DFT results

At the r²SCAN+rVV10 level, KTlMoO<sub>4</sub> (C2/m, No. 12) shows a formation energy of -1.99 eV per atom. At the r²SCAN+U level, gallium vanadate (P3<sub>1</sub>21, No. 152) shows a formation energy of -2.24 eV per atom. According to r2SCAN, GaBO3 (Cmcm) has a formation energy of -2.29 eV per atom. According to rev-vdW-DF2, Y3InN2 (P63/mmc) has a formation energy of -1.44 eV per atom. At the r²SCAN+U level, Cu5Co4AlO10 (R-3m) shows a formation energy of -1.32 eV per atom. According to r²SCAN+rVV10, CdZn<sub>3</sub>BiSb<sub>7</sub> (P2<sub>1</sub>, No. 4) has a formation energy of -0.01 eV per atom. At the r2SCAN level, Sc<sub>2</sub>Be<sub>4</sub>C<sub>5</sub> (P-3m1, No. 164) (spin polarization neglected) shows a formation energy of -0.30 eV per atom. According to r²SCAN+rVV10, Cd<sub>2</sub>AuGaTe<sub>4</sub> (I-4, No. 82) has a formation energy of -0.36 eV per atom. At the r²SCAN+U level, nickel bromate (P2<sub>1</sub>, No. 4) shows a formation energy of -0.19 eV per atom. According to r2SCAN, V<sub>2</sub>BeSi<sub>3</sub> (C222<sub>1</sub>, No. 20) has a formation energy of -0.34 eV per atom. According to LDA, SrMoO3 (Pm-3m) has a formation energy of -2.80 eV per atom. In the lab, SrMoO3 (Pm-3m) shows a formation enthalpy of -1280 kJ/mol. According to r2SCAN, GeTe2 (I-42d) has a formation energy of -0.04 eV per atom.